Computed values

DyPtGa (space group Pnma) by r2SCAN -> intensity reflection coefficient at 450 nm 40 %, intensity reflection coefficient at 550 nm 47 %, intensity reflection coefficient at 633 nm 53 %, intensity reflection coefficient at 650 nm 53 %
Ca2NiCuP2 (space group P-6m2) by r2SCAN -> intensity reflection coefficient at 450 nm 32 %, intensity reflection coefficient at 550 nm 35 %, intensity reflection coefficient at 633 nm 36 %, intensity reflection coefficient at 650 nm 37 %
PtCd4 (space group Im-3m) by r2SCAN -> intensity reflection coefficient at 450 nm 63 %, intensity reflection coefficient at 550 nm 69 %, intensity reflection coefficient at 633 nm 72 %, intensity reflection coefficient at 650 nm 72 %
CaMo6Te6 (space group P-6) by r2SCAN+rVV10 -> intensity reflection coefficient at 450 nm 48 %, intensity reflection coefficient at 550 nm 42 %, intensity reflection coefficient at 633 nm 43 %, intensity reflection coefficient at 650 nm 43 %
TiTaMoGa (space group P4mm) by r2SCAN -> intensity reflection coefficient at 450 nm 58 %, intensity reflection coefficient at 550 nm 55 %, intensity reflection coefficient at 633 nm 56 %, intensity reflection coefficient at 650 nm 56 %
Li2Pd3P (space group R-3m) by r2SCAN -> intensity reflection coefficient at 450 nm 45 %, intensity reflection coefficient at 550 nm 47 %, intensity reflection coefficient at 633 nm 40 %, intensity reflection coefficient at 650 nm 40 %
MoOs3 (space group P6_3/mmc) by r2SCAN -> intensity reflection coefficient at 450 nm 58 %, intensity reflection coefficient at 550 nm 52 %, intensity reflection coefficient at 633 nm 51 %, intensity reflection coefficient at 650 nm 52 %
Zn6Ga12Al (space group R-3) by r2SCAN -> intensity reflection coefficient at 450 nm 80 %, intensity reflection coefficient at 550 nm 84 %, intensity reflection coefficient at 633 nm 84 %, intensity reflection coefficient at 650 nm 84 %
AlHf4S8 (space group F-43m) by r2SCAN -> intensity reflection coefficient at 450 nm 25 %, intensity reflection coefficient at 550 nm 16 %, intensity reflection coefficient at 633 nm 12 %, intensity reflection coefficient at 650 nm 12 %
LaMg8Ni4 (space group I4/mmm) by r2SCAN -> intensity reflection coefficient at 450 nm 64 %, intensity reflection coefficient at 550 nm 57 %, intensity reflection coefficient at 633 nm 56 %, intensity reflection coefficient at 650 nm 57 %
SrAg5In2 (space group Immm) by r2SCAN -> intensity reflection coefficient at 450 nm 67 %, intensity reflection coefficient at 550 nm 80 %, intensity reflection coefficient at 633 nm 79 %, intensity reflection coefficient at 650 nm 79 %
ScBi (space group P6_3/mmc) by r2SCAN+rVV10 -> intensity reflection coefficient at 450 nm 46 %, intensity reflection coefficient at 550 nm 45 %, intensity reflection coefficient at 633 nm 45 %, intensity reflection coefficient at 650 nm 45 %
Y2Rh3PdGe4 (space group P-4m2) by r2SCAN -> intensity reflection coefficient at 450 nm 43 %, intensity reflection coefficient at 550 nm 48 %, intensity reflection coefficient at 633 nm 55 %, intensity reflection coefficient at 650 nm 56 %
Ti5Au2Si2 (space group Cmce) by r2SCAN -> intensity reflection coefficient at 450 nm 51 %, intensity reflection coefficient at 550 nm 51 %, intensity reflection coefficient at 633 nm 55 %, intensity reflection coefficient at 650 nm 57 %
FeCo4 (space group I4/m) by r2SCAN -> intensity reflection coefficient at 450 nm 53 %, intensity reflection coefficient at 550 nm 47 %, intensity reflection coefficient at 633 nm 49 %, intensity reflection coefficient at 650 nm 51 %
Rh3PtSi2 (space group Pmc21) by r2SCAN -> intensity reflection coefficient at 450 nm 49 %, intensity reflection coefficient at 550 nm 52 %, intensity reflection coefficient at 633 nm 53 %, intensity reflection coefficient at 650 nm 53 %
Hf2VFe3 (space group R-3m) by r2SCAN -> intensity reflection coefficient at 450 nm 55 %, intensity reflection coefficient at 550 nm 60 %, intensity reflection coefficient at 633 nm 60 %, intensity reflection coefficient at 650 nm 60 %
Pd2PtAu (space group R3m) by r2SCAN -> intensity reflection coefficient at 450 nm 65 %, intensity reflection coefficient at 550 nm 67 %, intensity reflection coefficient at 633 nm 68 %, intensity reflection coefficient at 650 nm 69 %
LaPtGe3 (space group P2/m) by r2SCAN -> intensity reflection coefficient at 450 nm 47 %, intensity reflection coefficient at 550 nm 50 %, intensity reflection coefficient at 633 nm 50 %, intensity reflection coefficient at 650 nm 51 %
ScGa5 (space group Cmmm) by r2SCAN -> intensity reflection coefficient at 450 nm 75 %, intensity reflection coefficient at 550 nm 76 %, intensity reflection coefficient at 633 nm 77 %, intensity reflection coefficient at 650 nm 76 %
Ca2Pt3ZnGa4 (space group P-4m2) by r2SCAN -> intensity reflection coefficient at 450 nm 56 %, intensity reflection coefficient at 550 nm 67 %, intensity reflection coefficient at 633 nm 71 %, intensity reflection coefficient at 650 nm 72 %
Zn4Al (space group I4/m) by r2SCAN -> intensity reflection coefficient at 450 nm 75 %, intensity reflection coefficient at 550 nm 78 %, intensity reflection coefficient at 633 nm 95 %, intensity reflection coefficient at 650 nm 96 %
Sc6SbS4 (space group Cmcm) by r2SCAN -> intensity reflection coefficient at 450 nm 31 %, intensity reflection coefficient at 550 nm 52 %, intensity reflection coefficient at 633 nm 60 %, intensity reflection coefficient at 650 nm 62 %
SrLaNi4 (space group F-43m) by r2SCAN -> intensity reflection coefficient at 450 nm 54 %, intensity reflection coefficient at 550 nm 51 %, intensity reflection coefficient at 633 nm 55 %, intensity reflection coefficient at 650 nm 55 %
AuSn2P (space group R-3m) by r2SCAN -> intensity reflection coefficient at 450 nm 76 %, intensity reflection coefficient at 550 nm 72 %, intensity reflection coefficient at 633 nm 75 %, intensity reflection coefficient at 650 nm 75 %
Rh2Ir9Pt (space group P4/mmm) by r2SCAN -> intensity reflection coefficient at 450 nm 77 %, intensity reflection coefficient at 550 nm 75 %, intensity reflection coefficient at 633 nm 77 %, intensity reflection coefficient at 650 nm 77 %
SrTl (space group Pm-3m) by r2SCAN -> intensity reflection coefficient at 450 nm 59 %, intensity reflection coefficient at 550 nm 49 %, intensity reflection coefficient at 633 nm 74 %, intensity reflection coefficient at 650 nm 75 %
ScZr2Zn (space group P4mm) by r2SCAN -> intensity reflection coefficient at 450 nm 51 %, intensity reflection coefficient at 550 nm 51 %, intensity reflection coefficient at 633 nm 56 %, intensity reflection coefficient at 650 nm 56 %
Y6Ni2Ga (space group Immm) by r2SCAN -> intensity reflection coefficient at 450 nm 50 %, intensity reflection coefficient at 550 nm 53 %, intensity reflection coefficient at 633 nm 57 %, intensity reflection coefficient at 650 nm 58 %
NbNiRuGa (space group I-4m2) by r2SCAN -> intensity reflection coefficient at 450 nm 53 %, intensity reflection coefficient at 550 nm 60 %, intensity reflection coefficient at 633 nm 59 %, intensity reflection coefficient at 650 nm 59 %
PdPtTe3 (space group R-3) by r2SCAN+rVV10 -> intensity reflection coefficient at 450 nm 57 %, intensity reflection coefficient at 550 nm 56 %, intensity reflection coefficient at 633 nm 53 %, intensity reflection coefficient at 650 nm 54 %
SrCaPd2In4 (space group Amm2) by r2SCAN -> intensity reflection coefficient at 450 nm 53 %, intensity reflection coefficient at 550 nm 52 %, intensity reflection coefficient at 633 nm 53 %, intensity reflection coefficient at 650 nm 54 %